DFT results

ordered K0.5Rb0.5H (space group P4/mmm, #123); PBE; hole mass (harmonic mean over directions): 0.534 m_e; shear modulus (Hill average): 8.08 GPa; Young's modulus (Hill average): 20.42 GPa; elastic constant C11: 50.91 GPa; elastic constant C12: -4.01 GPa
Bi2In2Ni3 (space group C2/m, #12), (100) plane strained biaxially by +1.5%; PBEsol; density of states within about 0.2 eV of the Fermi level: 0.529 states/eV per atom; energy relative to the unstrained cell: 3.112 meV/atom; mean in-plane stress, positive in tension: 1.718 GPa